Computed values

r2SCAN run on CuAl2-type Cr₂B, copper dissolved at low concentration (remark: it replaces Cr) finished: enthalpy of solution at saturation = 1.20 eV, solute relaxation volume = 0.5 Å³ per solute atom
r2SCAN run on tetragonal NdZnAsO (P4/nmm), (101) surface plane, Nd termination above ZnO finished: surface formation energy = 0.92 J m⁻²
RPA+ on HSE06's orbitals run on HfO₂, vacancy-mediated hafnium self-diffusion, polar orthorhombic, charge state -4 (remark: In 96 sites r2SCAN's value is 4.78 eV, so it may not be converged with the cell's size; r2SCAN's value in the smaller cell, where this and the later corrections are taken, differs from the larger cell's by 0.23 eV; not checked against measurements) finished: migration barrier for the second-shortest hop (3.47 Å) = 4.74 eV
r2SCAN+rVV10 with HSE06 band edges run on trigonal Ca₂Bi₂Se₅ (P3̄m1), missing calcium atom, at the chemical potential limit most favorable to the defect finished: defect formation energy at the valence band maximum (q = 0) = 1.30 eV, defect formation energy at the valence band maximum (q = -1) = 1.31 eV, defect formation energy at the valence band maximum (q = -2) = 1.36 eV
r2SCAN+rVV10 with HSE06 band edges run on orthorhombic Nb₂PS₁₀ (P2₁2₁2), oxygen-for-sulfur substitution, Wyck. 4c, x/a = 0.19, y/b = 0.72, z/c = 0.07 finished: (0/−2) CTL above the VBM = 1.28 eV, (0/−2) CTL below the CBM = 1.07 eV
r2SCAN run on EuPdGa3 (Cmcm), (101) surface, ending in Ga over EuPdGa finished: work function φ = 3.96 eV
r2SCAN with HSE06 band edges run on normal spinel MgAl₂O₄, missing magnesium atom finished: emission linewidth at 300 K for electron capture by the -1 charge state = 0.82 eV
HSE06 run on monoclinic Ca₅Si₂N₆ (C2/m), interstitial nitrogen (remark: further charges may be stable) finished: (−1/−3) CTL above the VBM = 2.29 eV, (−1/−3) CTL below the CBM = 1.43 eV
r2SCAN+rVV10 with HSE06 band edges run on orthorhombic CsAsSe₂ (Pbca), barium-for-cesium substitution, at the chemical potential limit most favorable to the defect finished: defect formation energy at the valence band maximum (q = +1) = 0.34 eV, defect formation energy at the valence band maximum (q = -1) = 3.25 eV
DD-RSH-CAM run on BiSb3Te6 (R-3m), Te vacancy, site 18h at 0.16 0.84 0.12 (remark: further charges may be stable) finished: (+2/−2) CTL above the VBM = 0.13 eV, (+2/−2) CTL below the CBM = 0.25 eV
r2SCAN run on rhombohedral ZnNi₄O₈ (R3̄m), (0001) surface plane, 4 O termination above 4 Ni finished: work function φ = 7.35 eV
DD-RSH-CAM run on orthorhombic Ba₄RhSbO₈ (Cmmm), nitrogen-for-oxygen substitution, Wyckoff 8o, x = 0.25, y = 0, z = 0.26 finished: (+1/0) CTL above the VBM = 1.44 eV, (+1/0) CTL below the CBM = 1.93 eV, (0/−1) CTL above the VBM = 2.31 eV, (0/−1) CTL below the CBM = 1.06 eV